formula & symmetry & functional & surface energy [J/m²] \\
\hline
tetragonal SnPd6Mg3 (001) & P4/mmm & PBEsol & 1.6 \\